With r2SCAN, we obtain for wurtzite MgS (space group P63mc) a shear modulus of 21 GPa and an elastic modulus of 56 GPa.
With r2SCAN, we obtain for rhombohedral GaAlO3 (space group R3c, rhombohedral) a shear modulus of 132 GPa and an elastic modulus of 336 GPa.